Simulation summary

- TiPt3Si4 (space group Pm), -2.25% biaxial strain in the (001) plane: r2SCAN meta-GGA E(ε) − E(0) 12.91 meV atom⁻¹, mean biaxial stress (tension positive) -6.158 GPa
- Sc2InN3 (space group I4/mmm), +0.75% uniaxial strain along [110]: MACE-MPA-0+D3(BJ) (machine-learned potential) E(ε) − E(0) 0.585 meV atom⁻¹, stress along the uniaxial loading direction (positive for tension) 2.100 GPa
- cubic Ba2BiTaO6 (space group Fm-3m, cubic), -2% uniaxial strain along [001]: PET-OMat-S (machine-learned potential) E(ε) − E(0) 4.845 meV atom⁻¹, stress along the uniaxial loading direction (positive for tension) -4.902 GPa
- CoNi3Si8 (space group C2/m, monoclinic), +1.5% biaxial strain in the (010) plane: GFN1-xTB (tight binding) E(ε) − E(0) 2.519 meV atom⁻¹, mean biaxial stress (tension positive) 1.682 GPa
- ScAlN2 (space group C2/m), -3% uniaxial strain along [001]: DFT (PBE) E(ε) − E(0) 10.73 meV atom⁻¹, stress along the uniaxial loading direction (positive for tension) -11.68 GPa
- GaAlAsBi (space group Pmm2, orthorhombic), +2% uniaxial strain along [001]: PET-OMAD-S (machine-learned potential) E(ε) − E(0) 1.413 meV atom⁻¹, stress along the uniaxial loading direction (positive for tension) 0.881 GPa
- gallium antimonide, +1.6% biaxial strain in the (110) plane: PBE+D4 E(ε) − E(0) 5.505 meV atom⁻¹, mean biaxial stress (tension positive) 1.625 GPa
- MgInAlO4 (space group Imma, orthorhombic), +2% uniaxial strain along [001], other dimensions held: SevenNet-0+D3(BJ) (machine-learned potential) E(ε) − E(0) 3.258 meV atom⁻¹, stress along the uniaxial loading direction (positive for tension) 4.583 GPa
- zinc blende beryllium selenide, +2% uniaxial strain along [110]: MS2 E(ε) − E(0) 2.958 meV atom⁻¹, stress along the uniaxial loading direction (positive for tension) 2.808 GPa
- rhombohedral barium titanate, -2% biaxial strain in the (0001) plane: rigid-ion Morse (force field) (remark: doubtful) E(ε) − E(0) 12.83 meV atom⁻¹, mean biaxial stress (tension positive) -8.306 GPa
- SrHfBi2Sb4 (space group P4/mmm, tetragonal), +1% biaxial strain in the (001) plane: PET-MAD-S 1.6 (machine-learned potential) E(ε) − E(0) 1.493 meV atom⁻¹, mean biaxial stress (tension positive) 0.842 GPa
- Al2BN3, 2D form, +1% biaxial strain in its plane: DFT (PBE) E(ε) − E(0) 5.069 meV atom⁻¹, average in-plane stress σ2D (+ tensile, − compressive) 2.340 N/m
- SnGe3 (space group P-3m1), -0.8% biaxial strain in the (0001) plane: DFT-LDA E(ε) − E(0) 1.536 meV atom⁻¹, mean biaxial stress (tension positive) -1.274 GPa
- ordered Mg0.75Cd0.125Zn0.125O (space group P4/mmm, tetragonal), +2% uniaxial strain along [001]: DFT (PBEsol) E(ε) − E(0) 2.351 meV atom⁻¹, stress along the uniaxial loading direction (positive for tension) 3.849 GPa
- monoclinic zinc tungstate, +1.5% shear strain between [100] and [010]: PET-MAD-S 1.6 (machine-learned potential) E(ε) − E(0) 0.076 meV atom⁻¹, shear component of the stress tensor 0.235 GPa
- cubic double perovskite BYNO, +1% biaxial strain in the (111) plane: DFT (PBEsol) E(ε) − E(0) 2.091 meV atom⁻¹, mean biaxial stress (tension positive) 2.446 GPa
- BaMg2Bi2 (space group P-3m1), -1.5% biaxial strain in the (0001) plane: PBE+D3(BJ) E(ε) − E(0) 3.613 meV atom⁻¹, mean biaxial stress (tension positive) -1.154 GPa
- zinc blende Si0.5Ge0.5, +0.75% biaxial strain in the (001) plane: PET-MAD-S 1.6 (machine-learned potential) E(ε) − E(0) 1.025 meV atom⁻¹, mean biaxial stress (tension positive) 0.980 GPa
- BiAlO3 (space group R3m, rhombohedral), +2.4% biaxial strain in the (0001) plane, other dimensions held: revTPSS E(ε) − E(0) 14.27 meV atom⁻¹, mean biaxial stress (tension positive) 8.457 GPa
- iridium oxide, 2D form, +2% biaxial strain in its plane: DFT-LDA (remark: doubtful) E(ε) − E(0) 13.75 meV atom⁻¹
- ordered In0.5Ga0.5S, 2D form, +2% biaxial strain in its plane: DFT-LDA E(ε) − E(0) 6.867 meV atom⁻¹, average in-plane stress σ2D (+ tensile, − compressive) 1.809 N/m
- ordered W0.25Mo0.75S2 (space group Imm2, orthorhombic), -2% uniaxial strain along [001]: rev-vdW-DF2 E(ε) − E(0) 5.079 meV atom⁻¹, stress along the uniaxial loading direction (positive for tension) -4.472 GPa
- vacancy-ordered double perovskite cesium hexachlorostannate (space group Fm-3m, cubic), +2.4% biaxial strain in the (001) plane, other dimensions held: PET-OMat-S (machine-learned potential) E(ε) − E(0) 2.139 meV atom⁻¹, mean biaxial stress (tension positive) 0.397 GPa
- ordered HfTa0.5Nb0.5C2 (space group C2/m, monoclinic), -0.5% biaxial strain in the (001) plane: PET-OMat-S (machine-learned potential) E(ε) − E(0) 1.102 meV atom⁻¹, mean biaxial stress (tension positive) -2.986 GPa